First-principles data

Formula  Space group  Method  Result
monoclinic Mg$_2$VCl$_6$  C2/m  HSE  computed monolayer bandgap E$_g$ 4.63 eV
monoclinic FeSO$_3$·3H$_2$O  P2$_1$/c  HSE  computed monolayer bandgap E$_g$ 4.00 eV
TlCl  Cmcm  HSE  computed monolayer bandgap E$_g$ 4.30 eV
monoclinic NiPt$_2$Se$_6$  C2/m  HSE  computed monolayer bandgap E$_g$ 1.14 eV
rhombohedral SbAsTeSe$_2$  R3m  r2SCAN+rVV10  computed monolayer bandgap E$_g$ 0.82 eV; computed E$_g$,dir (monolayer) 1.08 eV
monoclinic C$_5$H$_3$CdN$_5$O$_2$  P2$_1$/c  HSE  computed monolayer bandgap E$_g$ 3.44 eV
triclinic PbMo$_2$O$_5$(SeO$_3$)$_2$  P$\bar{1}$  HSE  computed monolayer bandgap E$_g$ 3.74 eV
orthorhombic ZrSnSe$_3$S  Pmn2$_1$  HSE  computed monolayer bandgap E$_g$ 0.52 eV
BiHgO2Cl  P21/m  HSE  computed monolayer bandgap E$_g$ 3.94 eV
monoclinic BaAs$_2$F$_8$  C2/m  HSE  computed monolayer bandgap E$_g$ 6.64 eV
TaMo2Se6  C2/m  r2SCAN+rVV10  computed monolayer bandgap E$_g$ 0.00 eV
monoclinic CoHfCl$_6$  C2/c  HSE  computed monolayer bandgap E$_g$ 4.36 eV
rhombohedral Ca$_3$GeI$_8$  R$\bar{3}$m  HSE  computed monolayer bandgap E$_g$ 3.72 eV
ZrS3  Cmcm  HSE  computed monolayer bandgap E$_g$ 2.02 eV
orthorhombic LuSI  Pmmn  HSE  computed monolayer bandgap E$_g$ 3.61 eV
Ag2TeBr6  R-3  HSE  computed monolayer bandgap E$_g$ 3.10 eV
monoclinic titanous chloride  C2/m  HSE  computed monolayer bandgap E$_g$ 2.70 eV
monoclinic CdSn$_2$O$_2$BrCl  Cm  r2SCAN+rVV10  computed monolayer bandgap E$_g$ 2.93 eV; computed E$_g$,dir (monolayer) 2.96 eV; computed monolayer band gap with spin-orbit coupling 2.89 eV
GdBr2F  No. 194  HSE  computed monolayer bandgap E$_g$ 5.02 eV
monoclinic C$_{12}$H$_{12}$CaN$_2$O$_8$  P2$_1$/c  HSE  computed monolayer bandgap E$_g$ 3.94 eV
triclinic CuTa$_4$S$_8$  P$\bar{1}$  r2SCAN+rVV10  computed monolayer bandgap E$_g$ 0.00 eV
NaAlGeSe3  P21/m  HSE  computed monolayer bandgap E$_g$ 2.41 eV
trigonal CoRe$_2$O$_8$  P$\bar{3}$m1  HSE  computed monolayer bandgap E$_g$ 4.01 eV
orthorhombic As$_2$SO$_6$  P2$_1$2$_1$2  r2SCAN+rVV10  computed monolayer bandgap E$_g$ 5.03 eV